Computed values

Compound & Symmetry & System & Functional & Remark & Result \\
\hline
WOBr4 & I4 & Se on Br's site & r²SCAN+rVV10 with HSE06 band edges & further charges may be stable & full width at half maximum of the emission band at room temperature for hole capture at charge -1 0.33 eV \\
t-zirconium dioxide & - & Cl_O center & HSE06 & further charges may be stable & full width at half maximum of the emission band at room temperature for hole capture at charge 0 0.66 eV \\